According to PBEsol, RhCoMg2Si (Pmc21, #26) has an enthalpy of formation of -0.45 eV atom⁻¹.
At the MACE-MPA-0 (machine-learned potential) level, the (010) face of Cu6Au5Ni (Cmmm, #65) (17.5 Å film) shows an E_surf of 0.97 J m⁻².
According to r2SCAN, Si substituting for O (next to 1 Zr) in Ruddlesden-Popper Ba2ZrO4 (I4/mmm) (1 in 20) has a substitutional energy of 8.82 eV.
At the HSE06 level, the (110) surface of PtPd4 (I4/m) (8.7 Å film) (remark: doubtful: it includes the strain energy of another functional's geometry) shows an E_surf of 1.57 J m⁻².